Simulation summary

With LAK ΔSCF on r²SCAN geometries, we obtain for a-InGaO (In:Ga = 1:2) (pristine structure from quench run 3) (remark: such values missed their lab check; a learned potential made the glass) an offset of the average oxygen 1s minus indium 3d binding-energy difference from the crystalline In2O3 value of 0.23 eV and a Δ(ΔBE) vs. crystalline β-Ga2O3 (mean O 1s BE minus mean Ga 2p BE) of -0.31 eV.